DFT results

When the Li_Ag defect in AgCuAl3 (space group P3m1) (1 in 6) is calculated with PET-OMat-S (machine-learned potential), the substitution energy E_sub is -0.12 eV.

We ran PET-OMat-S (machine-learned potential) on the Zr_Ta defect in YTaW4 (space group F-43m) (1 in 4) and found that its substitution energy E_sub is -0.47 eV.